(111) face of TiN with a complete NH adlayer in the bulk-continuation nitrogen sites, tricarbonyl(trimethylenemethane)ruthenium adsorbed, lateral cell area: 0.93 nm² by r2SCAN+rVV10 → shortest distance from the molecule's H to the surface's H 2.03 Å, net Bader charge of the adsorbed molecule -0.02 e
amorphous HfO2 with 6.7×10¹⁴ OH/cm², reaction O-H* + HfCl4 → O-HfCl3* + HCl at a full inhibitor layer of butyltrihydroxysilane (bound by Si(nBu)(OH)3 + OH* → SiC4H11O3* + H2O; 4.2 per nm²), lateral cell area: 1.19 nm² by rev-vdW-DF2//r2SCAN+rVV10 (remark: not checked against measurements; one patch of a glass that a learned potential made; other bonds change too; the reference layer relaxed to a lower form) → reaction energy (from the separated reactants to the separated products) 0.45 eV
clean (110) facet of W, reaction SiH3(NiPr2) → SiH2(NiPr2)* + H* (SiH3(NiPr2) = (diisopropylamino)silane) at a full inhibitor layer of aniline (bound by aniline → C6H6N* + ½ H2; 2.7 per nm²), 1.48 nm² supercell, gas pressure 10 Pa by transition-state theory on r2SCAN+rVV10 (remark: not checked against measurements; a higher saddle may lie on the way; an unconfirmed saddle; with estimated vibrations) → Arrhenius activation energy of the reaction from the adsorbed state (250 °C) 0.10 eV, log10 of the prefactor of the reaction from the adsorbed state in s⁻¹ (250 °C) 13.1, log10 of the rate constant of the reaction from the adsorbed state in s⁻¹ (250 °C) 12.1, log10 of the reverse rate constant in s⁻¹ (250 °C) 10.8, log10 of the reaction probability per collision (250 °C) 0.0
clean (100) facet of Cu, reaction Hf(NMe2)4 → Hf(NMe2)3* + NMe2* (Hf(NMe2)4 = tetrakis(dimethylamido)hafnium) at a full inhibitor layer of butanethiol (bound by BuSH → C4H9S* + ½ H2; 5.9 per nm²), less one molecule per cell,, lateral cell area: 1.01 nm² by r2SCAN+rVV10 (remark: not checked against measurements; a surface atom is drawn up, over an unknown barrier; from a constrained structure, not a true saddle; its electronic state is in doubt; the reference layer relaxed to a lower form) → transition-state energy (relative to the separated reactants) 3.77 eV, activation barrier (from the adsorbed state) 4.45 eV
OH-terminated α-cristobalite SiO2(101) (single silanols, 4.9 OH/nm²), reaction O-H* + Mo(PhEt)2 → O-Mo(PhEt)(PhEt·H)* (Mo(PhEt)2 = bis(ethylbenzene)molybdenum), lateral cell area: 1.63 nm² by r2SCAN+rVV10 (remark: not checked against measurements) → reaction energy (from the separated reactants to the adsorbed products) -0.70 eV
clean (110) facet of Mo, reaction MoO2Cl2 → MoO2Cl* + Cl* at a full inhibitor layer of iodoethane (bound by EtI → C2H5* + I*; 2.6 per nm²), less one molecule per cell,, 1.54 nm² supercell, gas pressure 10 Pa by transition-state theory on r2SCAN+rVV10 (remark: not checked against measurements; an upper limit; the inhibitors move aside, over an unknown barrier; with estimated vibrations) → log10 of the net rate per site in s⁻¹, ignoring competing reactions (250 °C) 4.2, log10 of the net rate per site in s⁻¹, ignoring competing reactions (400 °C) 4.2, log10 of the net rate per site in s⁻¹, ignoring competing reactions (550 °C) 4.1
clean (0001) facet of Ru, RuO4 adsorbed on a full inhibitor layer of 1-hexyne (bound by BuCCH → C6H9* + ½ H2; 6.3 per nm²), lateral cell area: 1.57 nm² by r2SCAN+rVV10 (remark: not checked against measurements; the adsorbed precursor is ionized, so this holds only at about one per cell) → molecular adsorption energy (negative if bound) -0.82 eV